Simulation summary

Compound & Case & Method & Remark & Result \\
\hline
amorphous SiO2 with 4.1 OH per nm², carrying the product of Mo(CO)6 → Mo(CO)5* + CO & reaction Mo(CO)5* + H2 → Mo(CO)5(H2) (which leaves the surface), 1.45 nm² cell & HSE06-D3(BJ)//r²SCAN+rVV10 & not checked against measurements; one patch of a glass that a learned potential made; the slab has a lower form & barrier height measured from the adsorbed state 0.39 eV; TS energy relative to separated reactants 0.29 eV; reaction energy to the adsorbed products, relative to the separated reactants -0.09 eV; reaction energy from the separated reactants to the separated products 0.88 eV; desorption energy of the gaseous by-product 0.97 eV \\
Si(111), with one H on each top Si atom & etch step (*Si)3Si• + CH3F(g) → (*Si)3SiF + CH3(g) (the dangling bond taking F from CH3F), 1.15 nm² cell & HSE06-D3(BJ)//r²SCAN+rVV10 & this method missed its lab check on barriers; semilocal DFT tends to lower or remove radicals' barriers & barrier height ΔE‡ above the adsorbed pre-reaction complex 0.97 eV; barrier height relative to the separated reactants 0.83 eV; ΔE‡_rev (adsorbed products → TS) 1.74 eV; overall energy barrier (largest increase from any state to a subsequent one, including desorption) 0.97 eV \\
a-Si$_{3}$N$_{4}$ surface bearing 4.3 NH$_{2}$ groups and 4.3 NH groups per nm² & reaction NH2* + butanal → N=C4H8* + H2O, 1.16 nm² supercell & rev-vdW-DF2//r²SCAN+rVV10 & r2SCAN+rVV10 missed its lab check on barriers; its edge-sharing tetrahedra may be unusually reactive; one patch of a glass that a learned potential made; the slab has a lower form & barrier height measured from the adsorbed state 1.41 eV; TS energy relative to separated reactants 0.78 eV \\
Si0.5Ge0.5(100)-(2×1), with one H on each dimer atom & etch step (*Ge)2(*GeH)SiF + HF(g) → (*Ge)2SiF2 + *GeH2 (HF breaking the Si-Ge dimer bond), at a site where one Si atom starts bonded to F at 1.61, Ge at 2.38, Ge at 2.39, Ge at 2.45 Å, 1.22 nm² cell & RPBE//r²SCAN+rVV10 & r2SCAN+rVV10 missed its lab check on barriers; one random arrangement of the alloy & barrier height measured from the adsorbed state 1.38 eV; TS energy relative to separated reactants 1.32 eV; E$_{a}$,rev 2.19 eV \\